Calculated properties

Formula & Space group & System & Functional & Remark & Result \\
\hline
SbNS & #14 & - & TASK & doubtful & hole mass (harmonic mean over directions) 0.423 m_e \\
Sc6As3PS2 & #12 & neutral phosphorus-on-arsenic antisite defect (P_As) (site 1 of 2), 36-atom cell, from the pure elements & DFT (r2SCAN) & - & formation energy -0.25 eV \\